First-principles data

r²SCAN+rVV10 run on C₁₀H₁₂Br₈MnN₆ in #2 finished: mean atoms-in-molecules (AIM) basin volume for Mn = 14.6 Å^3, mean atoms-in-molecules (AIM) basin volume for C = 8.7 Å^3, mean atoms-in-molecules (AIM) basin volume for N = 15.3 Å^3, mean atoms-in-molecules (AIM) basin volume for H = 3.7 Å^3, mean atoms-in-molecules (AIM) basin volume for Br = 38.4 Å^3
r2SCAN run on Ag₅BiMg₆ in #71 finished: mean atoms-in-molecules (AIM) basin volume for Mg = 6.6 Å^3, mean atoms-in-molecules (AIM) basin volume for Ag = 31.0 Å^3, mean atoms-in-molecules (AIM) basin volume for Bi = 38.2 Å^3